Computed values

scalar-relativistic MP2 run on Ti–Sb pair (neutral atoms, isolated), energy: CM frame, scattering: classical, potential: repulsive part, state: lowest found (remark: not checked against measurements; less sure, as one determinant describes the pair poorly) finished: transport cross-section σ_tr at E = 100 eV = 4.66 Å², transport cross-section σ_tr at E = 300 eV = 2.82 Å², transport cross-section σ_tr at E = 1000 eV = 1.45 Å², transport cross-section σ_tr at E = 3000 eV = 0.743 Å²
rev-vdW-DF2 run on the reaction Al(CH3CH(CH2)CH3)2* + TiI4* → Al(CH3CH(CH2)CH3)2I* + TiI3* on Al-terminated γ-TiAl(110) (remark: this method puts whole depositions too far uphill; an adsorbed state has a lower form, perhaps behind a barrier) finished: reaction energy for separately adsorbed reactants and products = -1.41 eV
r2SCAN-D4//ωB97X-D3(BJ) run on gaseous TeI3, name: tellurium triiodide (remark: not checked against measurements) finished: vertical ionization energy = 7.85 eV, first adiabatic ionization energy = 7.43 eV, adiabatic electron affinity = 3.59 eV
r2SCAN+rVV10 run on a free-standing (100) film of 3 cation layers cut from rutile (P42/mnm) SnO2, bare (remark: not checked against measurements) finished: interlayer spacing between cation layers 1 and 2 (numbered from the surface, averaged over both faces) = 2.398 Å
r2SCAN+rVV10//rev-vdW-DF2 run on CH3CC(a) → CH3C(a) + C(a), Mo3Si(110), Si termination (remark: the same calculation in rev-vdW-DF2 missed its lab check) finished: activation energy (E_a) relative to the adsorbed reactant state = 1.68 eV
r2SCAN on r2SCAN+rVV10 geometries run on am-SiO2 with a surface concentration of 4.1 Si-CH3 moieties per nm², surface Si atom (bonded to 3 O, and to Cl of the adsorbate; 1.3 Å below the adsorbate-free surface's top heavy atom) beside reacted SiCl4 (split into Cl3Si (on O) and Cl (on Si)), adsorbed at a surface density of 0.69 × 10¹⁴ per cm² (remark: one small patch, and a learned potential made the glass; other products may be lower) finished: ground-state q_Bader(Si) = 3.17 e, Si Bader charge (core-hole state, incl. hole charge) = 3.27 e
rev-vdW-DF2 run on vacancy of P beside a vacancy of P in the same plane in free-standing monolayer phosphorene (remark: depends on the cell's size; not checked against measurements) finished: E_bind (isolated defects minus complex) for neutral defects = 1.87 eV
r2SCAN+rVV10 run on wurtzite AlN with Zn on 12.5% of the cation sites and compensating vacancies on 4.17% of the N sites, σ = 0, single SQS configuration, Al42Zn6N46 finished: effective coordination number of aluminum = 3.9, mean bond distance of Al to its bonded neighbours = 1.886 Å, effective coordination number of zinc = 3.1, mean bond distance of Zn to its bonded neighbours = 1.960 Å, effective coordination number of nitrogen = 4.0, mean bond distance of N to its bonded neighbours = 1.893 Å
r2SCAN+rVV10 with HSE06 band edges + a polaron self-interaction correction run on hexagonal boron nitride, Pb on the B site (remark: such peaks were too low in GaN; this method missed its lab check on levels) finished: luminescence band maximum for radiative capture of an electron by the defect with charge 0 = 2.70 eV
HISS run on gallium phosphide (GaP), Au on the Ga site, net magnetization 2 μB (q = 0), 1 μB (q = -1) (remark: the spin is unsure; from an extrapolated curve; such barriers missed their lab check, and real ones can be far lower) finished: E_b,p (classical, CC diagram, q = -1 before capture) = 0.42 eV
RPBE on r2SCAN+rVV10 geometries run on single Re atom on freestanding pristine monolayer 1H-MoS2 (remark: not checked against measurements; the top is a crossing of two electronic states; a trap on the path costs more to leave; assumes that the spin changes freely) finished: cross-layer diffusion barrier starting at the landing site = 1.89 eV
r2SCAN-D4//PBE0-D3(BJ) run on gas-phase reaction ScI → Sc + I (remark: not checked against measurements; a ground state's spin is unsure) finished: bond dissociation energy at 298 K (as an enthalpy) = 329.6 kJ mol⁻¹
B3LYP-D4/C-PCM run on first intermediate in the aqueous cleavage of the Si-N bond of Si(NH2)2-NH in the ring Si(NH2)2NH(SiH2NH) (a cluster model of silicon nitride) by HF2⁻, 3 further explicit waters, etchant at 1 mol/L, associative path; at this point: adduct finished: d(Si–N) for the bond to the leaving group = 1.752 Å, d(Si–F) of the new bond = 1.715 Å, angle θ between the newly formed bond and the bond to the leaving group (LG) = 95 degrees
LAK on r2SCAN geometries run on a-InGaO (In:Ga = 3:1), O atom (of a hydroxyl; neighbours In at 2.10 Å (which has 5 O), In at 2.24 Å (6 O); H at 0.982 Å; 0.98 Å from the defect) at interstitial H (charge -1; as a hydroxyl; nearest metals In at 2.5 Å, In at 2.5 Å, In at 2.8 Å, In at 3.0 Å and In at 3.1 Å) (remark: such values missed their lab check; a learned potential made the glass; it may ionize in a larger cell; metals trap two of the electrons, and in HSE06 such forms are almost never as stable as charge +1; includes a lasting rearrangement of the glass; the sign means little, as η is near 1) finished: ¹⁷O C_Q = -6.17 MHz, electric field gradient asymmetry parameter = 0.79
ωB97X-D3(BJ) run on gas-phase association complex of HfI4 and Si(NH2)(OSiH3)3 preceding formation of Hf(NHSi(OSiH3)3)I3 with loss of HI, singlet; second reactant: a molecular model of an amino group on oxide; surface modeled: silicon oxynitride finished: H-I bond distance (bond that forms during the reaction) = 3.02 Å, MBO of the H–I bond that forms in the reaction = 0.00
DFT-r2SCAN run on a-InZnO (In:Zn = 5:1), In atom (bonded to 5 O at 2.05 to 2.23 Å) (the lower in coupling of 2 such), no defects, quench #2 (remark: such values missed their lab check, which had only other elements; a learned potential made the glass) finished: ¹¹⁵In NMR quadrupolar coupling parameter C_Q = 179 MHz, electric field gradient asymmetry parameter = 0.74
DFT-r2SCAN run on reduced-density amorphous InGaZnO4 (ρ = 5.24 g cm⁻³), In atom (bonded to 5 O; 3.00 Å from the defect) at an O vacancy holding one H (charge -1; as H on metal; the missing O was bonded to 2 Ga and 1 Zn; nearest metals Zn at 1.5 Å, Ga at 1.7 Å, Ga at 2.1 Å, In at 3.3 Å and In at 3.8 Å) (remark: not checked against measurements; a learned potential made the glass; metals trap two of the electrons, and in HSE06 such forms are almost never as stable as charge +1; without the cell's charged background, about 0.2 eV higher per unit of positive charge; with the core hole its sign may differ) finished: In 1s binding energy shift without final-state effects, relative to the In average in the defect-free film = 0.21 eV, initial-state contribution to the In 1s binding energy shift, referenced to the same atom with no defect present = -0.12 eV
DFT-PBEsol run on asymmetric Σ17 (1 -5 5)/(-7 -1 1) boundary between fluorite CoSi2 grains misoriented by 61.9° with oxygen in interstitial boundary sites, site at rank 11 of 77 in descending stability according to a machine-learned interatomic potential, solute atoms per area 0.99 nm⁻² (remark: not checked against measurements; may depend on the cell's size) finished: E_seg (vs. most stable site in bulk CoSi2, negative = bound) = -0.48 eV
HISS run on O_i point defect near the interface of a-HfO2 on a-SiO2, 1.8 Å into the amorphous HfO2 from interface 2, bonded to 4 Hf at charge +2, bonded to 2 Hf + 1 Si at charge -2 (remark: one site in one model; a metastable level in HSE06; includes a wider rearrangement of the stack; the defect moves or rebonds away from this site; not converged with the cell's size; the same calculation in HSE06 missed its lab check) finished: ε(+2/+1) − E_VBM, a-HfO2 = 2.20 eV, ε(+1/0) − E_VBM, a-HfO2 = 1.34 eV, ε(0/-1) − E_VBM, a-HfO2 = 2.82 eV
r2SCAN+rVV10 run on ferroelectric orthorhombic (Pca2_1) Hf0.5Zr0.5O2(001) sandwiched between RuAl(110) electrodes under short-circuit conditions, 6 cation planes thick, ordered alloy, CsCl-type RuAl strained to fit the film, abrupt single-domain model, polarization counted from cubic fluorite, planes counted from the interface that the polarization points away from (remark: not checked against measurements) finished: DOS(E_F) of cation plane 1 = 0.062 per eV per cation, DOS(E_F) of cation plane 2 = 0.0031 per eV per cation, DOS(E_F) of cation plane 3 = 0.00025 per eV per cation, DOS(E_F) of cation plane 4 = 0.00043 per eV per cation, DOS(E_F) of cation plane 5 = 0.0046 per eV per cation, DOS(E_F) of cation plane 6 = 0.092 per eV per cation
DFT-HSE06 run on cubic carbon (C) (space group Fd-3m), substitutional Mg dopant, charge 0, spin 1, about C3v symmetry, nucleus: C with 4 C at 1.49 to 1.56 Å, 1.49 Å from the atom with the most spin, mean of 6 alike finished: ¹³C hyperfine tensor eigenvalue with the smallest absolute value = -4.91 MHz, intermediate-magnitude principal value of the ¹³C hyperfine tensor = -7.91 MHz, A(¹³C) principal value (largest in magnitude) = -8.95 MHz, core polarisation term of the ¹³C isotropic HFCC = -0.16 MHz
DFT-r2SCAN run on one additional O atom incorporated in an amorphous WSi2 matrix, single cell, lowest-energy site, Si neighbors at 1.76, 1.77 and 1.77 Å, no ZPE (remark: not checked against measurements; a learned potential made the glass) finished: energy change per atom on dissolving from triplet O2 gas into the most stable site = -3.39 eV
r2SCAN with HSE06 band edges run on aluminum nitride (AlN), Cl interstitial, dopant-favourable growth limit, μ_Cl − μ_Cl(elemental) = -1.63 eV (remark: a lower state may be missing; not converged with the cell's size; not checked against measurements) finished: E_f(q = +1, E_F = E_VBM) = 5.85 eV, E_f(q = 0, E_F = E_VBM) = 9.06 eV, E_f(q = -1, E_F = E_VBM) = 12.21 eV, formation energy ΔE_f with the Fermi level at the center of the bandgap = 8.65 eV
r2SCAN-D4/SMD//B3LYP-D4 with 12 explicit outer waters run on the aqueous equilibrium [Fe(H2O)6]²⁺ + NH2OH ⇌ [Fe(NH2OH)(H2O)5]²⁺ + H2O, ligand, in any protonation state: hydroxylamine (remark: the same calculation in ωB97M-V/SMD missed its lab check; the method's mean absolute error on like measurements is 1.9 log units) finished: base-10 logarithm of the binding constant K at 25 °C = 5.8